LDA (VWN) gives a (110)-oriented surface of Nb1 Ta1 Tc2 in Fm-3m (4.5 Å film) (remark: doubtful) a density of states N(E) averaged over approximately E$_F$ ± 0.2 eV of 0.955 states/eV per atom.
DFT-PBE predicts that a (11-20)-oriented surface of mäkinenite (nickel selenide) (9.8 Å film) has a density of states N(E) averaged over approximately E$_F$ ± 0.2 eV of 0.534 states/eV per atom.
DFT (LDA) predicts that a (001)-oriented surface of MoPt2-type VNi$_2$ (15.0 Å film) has a density of states N(E) averaged over approximately E$_F$ ± 0.2 eV of 1.082 states/eV per atom.
AM05 predicts that a (100)-oriented surface of Co1 Hf1 Ni1 Si2 in I-4m2 (3.7 Å film) (remark: doubtful: the cells may differ in a second way, such as a distortion that only some of them made, so their differences needn't come from the stated change) has a density of states N(E) averaged over approximately E$_F$ ± 0.2 eV of 0.563 states/eV per atom.
DFT-PBEsol gives a (10-10)-oriented surface of molybdenum phosphide in P6$_3$/mmc (8.3 Å film) a density of states N(E) averaged over approximately E$_F$ ± 0.2 eV of 0.677 states/eV per atom.
DFT-r2SCAN gives C1 N2 Ti2 Zr1 in I4mm a density of states N(E) averaged over approximately E$_F$ ± 0.2 eV of 0.326 states/eV per atom.
rev-vdW-DF2 predicts that a (001) slab of molybdenum disilicide (about 8 Å thick) has a density of states N(E) averaged over approximately E$_F$ ± 0.2 eV of 0.519 states/eV per atom.
DFT-PBE predicts that a (100)-oriented surface of T′-neodymium cuprate (3.9 Å film) has a density of states N(E) averaged over approximately E$_F$ ± 0.2 eV of 0.998 states/eV per atom and a DOS spin polarization near E$_F$ of 71.45 %.